DFT results

DFT (PBE) gives spinel CdIn$_2$S$_4$ an average electron effective mass of 0.11 m0. As measured, CdIn2S4 (Fd-3m) has an electron mass of 0.18 m_e.